Formula; System; Method; Minimum adsorbate–surface C–Ru distance [Å]; C–H bond length in the adsorbate [Å]; C–O bond length in the adsorbate [Å]; O–H bond length in the adsorbate [Å]
O-precovered Ru(0001) (11.8 O per nm²) with adsorbed CH2OH; 1.02 nm² cell; rev-vdW-DF2; 2.23; 1.10; 1.38; 0.98